Simulation summary

pristine monoclinic HfO₂(1̄11), Cl atom (in Cl5W; bonded to W; Cl-W 2.26 Å; one of 2 alike) of reacted WCl6 (split into Cl5W (on Hf and O) and Cl (on Hf)), adsorbate coverage of 0.76 per nm² by HSE06 ΔSCF on r2SCAN+rVV10 geometries (remark: not checked against measurements; other products may be lower; less sure, as electrons probably drifted into a level that the hole pulls down) -> chemical shift ΔEb of the chlorine 2p3/2 binding energy relative to chlorine bonded to tungsten in WCl₆ vapour -1.08 eV
bare a-Al₂O₃, Cl atom (bonded to Zr; 1.7 Å above the adsorbate-free surface's top heavy atom) of intact adsorbed ZrCl4, adsorbate coverage of 0.90 per nm² by PBEsol ΔSCF on r2SCAN+rVV10 geometries (remark: not checked against measurements; one small patch, and a learned potential made the glass; at best metastable, as a reacted form is lower) -> chemical shift ΔEb of the chlorine 2p3/2 binding energy relative to chlorine bonded to zirconium in ZrCl₄ vapour -1.31 eV